compound & symmetry & system & theory & remark & result \\
\hline
Zn3InScO6 & R3m & - & r2SCAN & - & effective mass of electrons 0.31 mₑ \\
La2YLuO6 & Pm & +3% uniaxial strain along [100], other dimensions held & PBE & - & effective mass of electrons 1.48 mₑ \\
orthorhombic Mn-Co-Pt-Ni compound MnCoPtNi & No. 25 & - & PET-OMat-S (machine-learned potential) & - & Hill shear modulus 74.61 GPa; polycrystalline Young's modulus (Hill) 187.5 GPa; Poisson's ratio from the Hill-averaged bulk and shear moduli 0.257; polycrystalline longitudinal sound velocity 4.351 km s⁻¹; transverse acoustic velocity v$_{T}$ in polycrystalline form 2.490 km s⁻¹; Θ$_{D}$ (elastic) 353.2 K \\
V3Ga & P63/mmc & - & SevenNet-0 (machine-learned potential) & without LO-TO splitting & maximum zone-center phonon frequency (no LO-TO splitting) 203 cm⁻¹ \\